Simulation summary

According to VASP and PySCF (embedded CASSCF), Cr³⁺ in Cs₂NaScF₆ has a ⁴T_2 vertical excitation energy of 1.721 eV, a ⁴T_2 Stokes shift of 0.342 eV and an emission energy E_em of 1.378 eV.